First-principles data

ScAl (space group Pm-3m), Mn migration by the vacancy mechanism, on Sc's site, paired with a vacancy of Sc by r²SCAN (remark: not checked against measurements; the whole cell distorts, so it may depend on the cell's size; an upper bound; activation energies built on it missed their lab check) => barrier to long-range 3D migration 1.71 eV, highest transition-state energy among the impurity hops, referenced to the ground-state impurity–vacancy complex 1.54 eV